Simulation summary

La₄AgAuCu₂Se₈ (P2)
functional: SevenNet-0 (machine-learned potential)
remark: doubtful: the cell and its end members may not have kept one structure
mixing energy relative to La₂AuCuSe₄ and La₂AgCuSe₄ in the Pma2 structure: 0.717 meV atom⁻¹